Computed values

We ran hybrid DFT (HSE06) on Pb<sub>3</sub>Zn<sub>2</sub>S<sub>5</sub> (I4/mmm, tetragonal) and found that its electron effective mass is 0.21 mₑ.
We ran DFT (r2SCAN) on SiO2 (P212121) (-1% biaxial strain in the (001) plane) and found that its electron effective mass is 0.53 mₑ. Experimentally, SiO2 (amorphous) has an electron mass of 0.5 m_e (film, tunnelling effective mass, thermally grown thin oxide, Fowler-Nordheim tunnelling).
When Pb2Lu2ZnW2O12 (R-3) is calculated with DFT (PBEsol), the electron effective mass is 1.43 mₑ.
When C<sub>2</sub>H<sub>6</sub>O<sub>6</sub> (P2<sub>1</sub>/c, monoclinic) (under an applied pressure of 3 GPa) is calculated with rVV10, the electron effective mass is 4.10 mₑ.
We ran DFT-LDA on C<sub>4</sub>O<sub>2</sub>S<sub>4</sub> (P2<sub>1</sub>/c, monoclinic) (under an applied pressure of 1.5 GPa) and found that its electron effective mass is 1.93 mₑ.
We ran DFT (r2SCAN) on B5P2As2Sb (R3m) and found that its electron effective mass is 0.30 mₑ.
We ran LAK on Rb<sub>2</sub>TiWN<sub>4</sub> (I-4, tetragonal) (biaxially strained by +2% in the (001) plane) and found that its electron effective mass is 0.57 mₑ.
We ran DFT-LDA on CsKTeSe (P3m1, trigonal) (-1.2% uniaxial strain parallel to [11-20]) and found that its electron effective mass is 0.25 mₑ.
When SrSnZr<sub>2</sub>O<sub>6</sub> (R3, rhombohedral) (under an applied pressure of 4 GPa) is calculated with hybrid DFT (HSE06), the electron effective mass is 0.74 mₑ.
We ran WC on Li<sub>8</sub>SnGeO<sub>8</sub> (Amm2, orthorhombic) and found that its electron effective mass is 0.56 mₑ.
When Li2TlGaSe4 (I-42m) (+4.5% shear strain between [001] and [110]) is calculated with DFT (r2SCAN), the electron effective mass is 0.16 mₑ.
We ran DFT (PBEsol) on Cd<sub>3</sub>SSe<sub>2</sub> (P3m1, trigonal) and found that its electron effective mass is 0.07 mₑ.
When Sr<sub>2</sub>AlBiO<sub>6</sub> (I4/m, tetragonal) is calculated with DFT (PBEsol), the electron effective mass is 0.38 mₑ.
We ran mBJ on Na<sub>4</sub>SeO<sub>5</sub> (I4, tetragonal) and found that its electron effective mass is 1.09 mₑ.
When K<sub>3</sub>Rb<sub>3</sub>H<sub>4</sub>Cl<sub>2</sub> (C2, monoclinic) is calculated with PBEsol+D3(BJ), the electron effective mass is 0.62 mₑ.
When gadolinium orthogallate (GdGaO<sub>3</sub>) (Pm-3m, cubic) is calculated with BLYP+U+SOC, the electron effective mass is 0.45 mₑ.